Mo(110) with adsorbed MoCl4 by RPBE//rev-vdW-DF2 (remark: the same calculation in rev-vdW-DF2 missed its lab check; some starts fell apart, so it may be short-lived) → adsorption energy (negative values indicate binding) -3.59 eV, formation energy relative to Mo(s), HCl(g) and H2(g) -4.28 eV
Zr(NEtMe)4 adsorbed on bare Ru(0001), coverage 0.63 per nm², intact by rev-vdW-DF2 (remark: the same calculation in r2SCAN+rVV10 missed its lab check) → E_ads (negative for stable adsorption) -3.47 eV